Compound	Space group	System	Theory	Remark	Result
hafnon (hafnium silicate)	-	pair made of an Y substitutional on Hf and a B substitutional on Si, ground-state configuration in each charge state	HSE	the supercell may bias an open shell's anisotropy; a charge isn't stable at this strain; not checked against measurements	thermodynamic transition level ε(0/-1) relative to the valence band maximum at a hydrostatic volumetric strain of +1.5% 1.618 eV; thermodynamic transition level ε(0/-1) relative to the valence band maximum under +2% biaxial strain in the (001) plane 1.638 eV; (0/-1) charge transition level above the VBM at +1% strain under uniaxial stress along [100], most favorable defect orientation 1.606 eV
zinc-blende GaAs	F-43m	Hf on Ga's site, in its lowest form at each charge	HSE	a charge isn't stable at this strain	thermodynamic transition level ε(+1/0) relative to the valence band maximum at a hydrostatic volumetric strain of +1.5% 1.290 eV; charge transition level ε(+1/0) relative to the VBM at +2% biaxial strain in the (001) plane, most favorable defect orientation 1.096 eV; (+1/0) charge transition level above the VBM at +1% strain under uniaxial stress along [110], most favorable defect orientation 1.242 eV